Relaxed structures from a DFT study of the ligand transfer F* + Hhfac → hfac* + HF, which hands hfac to a top Hf atom (originally bonded to 6 F) on amorphous HfF4

They can include metastable forms and reference structures, such as a clean host or a free molecule. Learned potentials proposed many of the starting structures, and made any amorphous part.

A slab (C5F90H2Hf21O2), relaxed in r2SCAN+rVV10 with the first 41 atoms held:
120
Lattice="11.8 0 0 0 11.8 0 0 0 27.5" pbc="T T F"
F 5.717 9.584 6
F 1.492 7.548 6.907
F 9.397 2.659 7.144
F 1.214 11.111 7.293
F 5.964 4.958 7.647
F 2.848 3.16 7.697
F 9.274 11.02 7.718
F 5.382 11.571 7.737
F 3.58 6.214 7.822
F 3.494 8.928 7.803
Hf 5.394 9.531 7.841
F 5.854 7.575 8.051
F 11.416 1.073 8.326
F 5.754 2.096 8.572
F 0.294 3.442 8.555
F 7.288 9.639 8.612
F 8.407 6.707 8.658
Hf 2.073 7.484 8.687
Hf 10.201 2.698 8.822
F 10.072 4.825 8.817
F 11.653 7.276 8.796
F 3.118 0.094 8.944
F 1.584 5.478 9.087
Hf 5.205 5.897 9.073
Hf 1.021 11.507 9.11
F 1.482 9.423 9.271
Hf 2.189 3.504 9.42
Hf 8.826 10.73 9.517
Hf 5.036 0.693 9.615
F 9.318 0.978 9.594
F 9.474 8.8 9.646
Hf 9.971 6.732 9.745
F 4.931 10.3 9.732
F 11.016 10.793 9.744
F 8.427 3.249 9.844
F 3.878 7.447 9.807
F 1.375 1.622 9.867
F 7.02 11.754 9.894
F 3.743 4.77 10.005
F 3.712 2.307 10.123
F 6.196 4.356 10.172
F 6.26 6.863 10.532
F 10.854 2.757 10.871
F 1.642 7.37 10.857
F 10.88 5.307 10.993
F 1.717 11.215 11.12
F 6.033 1.937 11.17
F 1.309 3.751 11.301
F 8.652 6.66 11.314
F 11.05 7.729 11.292
F 4.148 0.245 11.477
F 7.357 8.944 11.517
Hf 7.355 3.414 11.552
F 9.023 11.046 11.598
F 8.419 1.66 12.029
F 11.302 0.354 12.117
F 9.152 4.089 12.251
F 6.875 5.2 12.391
Hf 11.364 3.98 12.478
Hf 6.961 7.316 12.467
F 2.291 9.226 12.494
F 0.715 5.691 12.695
F 4.931 7.148 12.661
Hf 0.796 7.754 12.655
Hf 2.867 11.156 12.777
F 11.516 9.51 12.859
F 4.628 10.11 12.869
Hf 9.692 0.486 13.12
F 2.399 1.368 13.058
F 4.194 4.476 13.307
F 10.57 2.359 13.439
F 6.791 2.96 13.509
F 2.514 6.912 13.569
F 4.633 1.495 13.83
F 1.181 3.411 13.754
F 8.478 7.092 13.801
F 10.968 7.179 13.776
F 6.651 8.829 13.943
F 1.253 11.079 14.024
F 6.57 11.539 13.977
F 9.473 10.452 14.051
F 10.636 4.833 14.18
Hf 3.122 2.905 14.333
Hf 4.173 6.285 14.531
F 6.154 6.272 14.523
F 8.394 1.246 14.62
F 1.011 8.572 14.674
F 10.937 0.286 14.801
F 4.203 8.402 14.821
F 3.551 11.018 14.78
Hf 5.382 10.094 14.889
Hf 11.422 10.071 14.931
Hf 6.407 1.652 15.057
F 2.859 4.752 15.228
Hf 9.799 6.432 15.325
F 4.954 3.118 15.464
F 8.564 4.925 15.579
F 10.277 8.55 15.622
F 2.539 1.979 15.844
F 5.519 0.108 16.062
F 4.284 6.444 16.422
F 5.976 9.38 16.543
F 11.135 6.088 16.608
F 7.114 2.229 16.692
H 7.425 5.236 16.687
O 8.402 7.159 16.735
F 0.221 10.413 16.678
F 8.529 9.925 17.12
O 6.656 5.011 17.28
C 7.817 7.717 17.696
C 6.26 5.892 18.125
C 8.393 9.075 18.148
F 4.421 4.416 18.381
C 6.755 7.154 18.396
F 9.612 8.857 18.66
C 5.126 5.348 19.003
F 7.64 9.659 19.077
H 6.271 7.729 19.169
F 4.312 6.325 19.403
F 5.684 4.797 20.099
